DFT results

crystal  system  method  remark  overall ΔE per removed atom [eV]
SnO$_2$(110) (rutile, fluorinated, F coverage 9.3 nm⁻²)  reaction Sn* + 4 F* + 4 Zn(C2H5)2(g) → Sn vacancy + Sn(C2H5)4(g) + 4 ZnF(C2H5)(g) at a top Sn atom (originally bonded to 5 O and 1 F), 1.29 nm² cell  HSE06-D3(BJ)//r²SCAN+rVV10  r2SCAN+rVV10 missed its lab check on which materials etch; sensitive to the slab's thickness  3.75
α-AlF3(01-12) at its sixfold site  reaction Al* + 3 F* + Zn(C2H5)2(g) → Al vacancy + AlF2(C2H5)(g) + ZnF(C2H5)(g) at a top Al atom (originally bonded to 6 F), 1.92 nm² cell  HSE06-D3(BJ)//r²SCAN+rVV10  r2SCAN+rVV10 missed its lab check on which materials etch  5.82